Computed values

crystal	case	theory	energy of mixing from InGaS2 and InGaSe2 as such sheets [meV/atom]
In2Ga2Se3S	sheet	PET-OMAD-S (machine-learned potential)	9.518